Simulation summary

DFT (PBEsol) run on LuYAl2O6 in #121 finished: formation energy per atom = -3.42 eV per atom